[transition-state theory on HSE06-D3(BJ)//r²SCAN+rVV10] a-HfO2 with an OH site density of 6.7 sites/nm², (cyclopentadienyl)trimethoxohafnium adsorbed on a full inhibitor layer of butanethiol (bound by BuSH + OH* → C4H9S* + H2O; 3.3 per nm²), 1.19 nm² supercell, gas pressure 10 Pa (remark: not checked against measurements; one patch of a glass that a learned potential made; with estimated vibrations): lg θ_eq for molecular adsorption at 250 °C, with no reactions considered = -7.9
[transition-state theory on optB88-vdW//r²SCAN+rVV10] clean W(110) surface, tetrakis(dimethylamido)hafnium adsorbed on a full inhibitor layer of butyltrihydroxysilane (bound by Si(nBu)(OH)3 → SiC4H11O3* + ½ H2; 5.4 per nm²), 1.48 nm² supercell, gas pressure 10 Pa (remark: not checked against measurements; with estimated vibrations): lg θ_eq for molecular adsorption at 250 °C, with no reactions considered = -8.6
[transition-state theory on rev-vdW-DF2//r²SCAN+rVV10] TiN(111) covered by a full O layer sitting where the next N layer would be, one-third H-terminated, with the O-MoOF3* formed by O-H* + MoOF4 → O-MoOF3* + HF, H2 adsorbed, 0.93 nm² supercell, gas pressure 10 Pa (remark: not checked against measurements): lg θ_eq for molecular adsorption at 250 °C, with no reactions considered = -6.7
[transition-state theory on optB88-vdW//r²SCAN+rVV10] clean Cu(111) surface, dicarbonyl(cyclopentadienyl)cobalt adsorbed on a full inhibitor layer of acetylacetone (enol) (bound by Hacac → C5H7O2* + ½ H2; 2.7 per nm²), 1.48 nm² supercell, gas pressure 10 Pa (remark: not checked against measurements; the inhibitors move aside, over an unknown barrier; with estimated vibrations): lg θ_eq for molecular adsorption at 250 °C, with no reactions considered = -8.7